Computed values

crystal, space group, theory, average distance from Se to its 5 nearest neighbors [Å]
Pb4Sn2S4TeSe, No. 38, PBE, 3.083
Ge2Sb2Se2Te3, Cm, PBEsol, 2.892